DFT results

Compound & Symmetry & Method & Interband ε2 (3 eV) & Interband ε2 (5 eV) \\
\hline
monoclinic Ta-Nb-Pd compound Ta$_{5}$Nb$_{4}$Pd$_{2}$ & C2/m & DFT (r2SCAN) & 16 & 14 \\